Calculated properties

As DB (backed by 2 Ga) near the Al₂O₃/GaAs(001) interface (As-terminated GaAs), 0.7 Å into the GaAs from interface 1, the upper As-terminated (001) face of GaAs against Al2O3, total charge 0, reaction: among the atoms of As• + NH3, a step that breaks As-As, Al-N and N-H and forms As-N, As-H and Al-N / HSE06 (remark: one path at one site in one model; the dangling bond's spin starts on another atom; not checked against measurements) / relative energy of the initial state (zero: separated neutral dangling bond and NH₃ gas molecule): -0.31 eV / EFS − E(DB⁰) − E(NH₃, gas): 0.45 eV